DFT results

We ran r2SCAN+rVV10 on K$_{3}$NaSn$_{4}$O$_{6}$ (#146) and found that its bulk modulus is 28 GPa.
When BiGaO3 (I4/m) is calculated with r²SCAN, the bulk modulus is 64 GPa.
When Tl$_{2}$ReO$_{6}$ (#136) is calculated with r²SCAN, the bulk modulus is 137 GPa.
When PtCu (#187) is calculated with r²SCAN, the bulk modulus is 217 GPa.